Computed values

Crystal	Space group	Theory	Result
Hf3Pd5	P4/mmm	r2SCAN	dNN(Hf–Pd) 2.73 angstrom; nearest-neighbour spacing d(Pd–Pd) 2.82 angstrom
Ba2IrGaN	P4/mmm	r2SCAN+rVV10	dNN(Ir–N) 1.87 angstrom; dNN(Ba–N) 2.92 angstrom; dNN(Ba–Ga) 3.46 angstrom
Fe2Pd(P2O7)2	P21/c	r2SCAN+U	dNN(P–O) 1.49 angstrom; dNN(Fe–O) 1.93 angstrom; dNN(Pd–O) 2.01 angstrom
Ba3IrAu	P2_1/m	r2SCAN	nearest-neighbour spacing d(Ir–Ir) 2.44 angstrom; dNN(Ba–Ir) 3.11 angstrom; dNN(Ba–Au) 3.42 angstrom
Sc2ZrZn	Imm2	r2SCAN	dNN(Sc–Zn) 2.79 angstrom; dNN(Zr–Zn) 2.84 angstrom
Li4VO4F	Cc	r2SCAN	dNN(V–O) 1.71 angstrom; dNN(Li–F) 1.85 angstrom
PaCu2Sn	P6_3/mmc	r2SCAN	nearest-neighbour spacing d(Cu–Cu) 2.57 angstrom; dNN(Cu–Sn) 2.73 angstrom; dNN(Pa–Cu) 2.88 angstrom
C11H10Cl2CuIN2S2	P-1	r2SCAN+rVV10	dNN(Cu–I) 2.61 angstrom
CeNb2VO8	Cmmm	r2SCAN+U	dNN(Nb–O) 1.94 angstrom; dNN(V–O) 1.99 angstrom; dNN(Ce–O) 2.29 angstrom
Sr6As3O2	I4/mmm	r2SCAN+rVV10	dNN(Sr–O) 2.39 angstrom; dNN(Sr–As) 3.18 angstrom
BaSr3Zr4Se12	Pm	r2SCAN+rVV10	dNN(Zr–Se) 2.57 angstrom; dNN(Sr–Se) 3.13 angstrom; dNN(Ba–Se) 3.28 angstrom
La2Fe5B4	C2/m	r2SCAN	nearest-neighbour spacing d(B–B) 1.69 angstrom; dNN(Fe–B) 2.10 angstrom; dNN(La–B) 2.87 angstrom
Sr2Pd9Al16	Immm	r2SCAN	dNN(Pd–Al) 2.48 angstrom; dNN(Sr–Pd) 3.33 angstrom
CaPd4Ge2	P4_2/mnm	r2SCAN	dNN(Pd–Ge) 2.51 angstrom; dNN(Ca–Ge) 3.06 angstrom
Sc2AuC	P6_3/mmc	r2SCAN	dNN(Sc–C) 2.30 angstrom; dNN(Sc–Au) 2.90 angstrom
SbICl8	P4_1	r2SCAN+rVV10	dNN(I–Cl) 2.34 angstrom; dNN(Sb–Cl) 2.35 angstrom